Computed values

HSE06 on r2SCAN geometries predicts that an In atom (bonded to 6 O; 3.60 Å from the defect) at an O vacancy (charge 0; the missing O was bonded to 2 In and 1 Zn; nearest metals In at 1.5 Å, In at 1.9 Å, Zn at 2.1 Å, Zn at 3.6 Å and In at 3.6 Å) in amorphous indium zinc oxide with an atomic In:Zn ratio of 2:1 (remark: such values missed their lab check, which had only other elements; a learned potential made the glass; includes a lasting rearrangement of the glass) has a quadrupole coupling C_Q of ¹¹⁵In of 182 MHz.